DFT results

Within LAK on r2SCAN geometries, a Zn atom (bonded to 4 O; 2.67 Å from the defect) at interstitial H (charge -1; as H on metal; nearest metals Zn at 1.6 Å, In at 2.0 Å, Zn at 2.4 Å, Zn at 2.7 Å and Zn at 3.1 Å) in indium zinc oxide (amorphous, 1 In per 1 Zn) (remark: such values missed their lab check; a learned potential made the glass; usually not the lowest form at this charge; includes a lasting rearrangement of the glass) is found to have an electric quadrupole interaction constant C_Q(⁶⁷Zn) of 19.2 MHz. A Zn atom (bonded to 5 O; to 4 O without the defect; 3.72 Å from the defect) at an O vacancy (charge +2; the missing O was bonded to 4 Zn; nearest metals Zn at 1.6 Å, Zn at 1.9 Å, Zn at 2.2 Å, Zn at 2.5 Å and Zn at 3.1 Å) in amorphous Ga-Zn oxide (Ga:Zn = 1:5) was studied in HSE06 on r2SCAN geometries (remark: such values missed their lab check; a learned potential made the glass; includes a lasting rearrangement of the glass), where its electric quadrupole interaction constant C_Q(⁶⁷Zn) equals -9.8 MHz.